DFT results

Compound & Space group & Case & Method & Remark & Result \\
\hline
ordered Ga$_{0.8}$Al$_{0.2}$N & I$\bar{4}$m2, tetragonal & -0.75% biaxial strain parallel to (100) & PBE & - & hole effective mass m$_h$* harmonically averaged over directions 0.426 mₑ; strain energy 1.664 meV atom⁻¹; average in-plane normal stress (+ tensile, − compressive) -2.969 GPa \\
PbSi$_5$N$_8$ & R$\bar{3}$m, rhombohedral & +4.5% biaxial strain parallel to (0001) & r2SCAN & - & volume 10.1 Å³/atom \\
InSc$_2$YN$_4$ & I4/mmm, tetragonal & - & r²SCAN+D3(BJ) & - & elastic stiffness constant C$_{33}$ 354.1 GPa; elastic stiffness constant C$_{44}$ 136.9 GPa; ν$_H$ 0.228; v$_L$ (polycrystal) 7.960 km/s; aggregate shear-wave velocity V$_S$ 4.724 km/s; Debye temperature from elastic constants 671.9 K \\
ZrSi2O6 & C222 & at 4 GPa & PBE & doubtful & hole effective mass m$_h$* harmonically averaged over directions 1.889 mₑ \\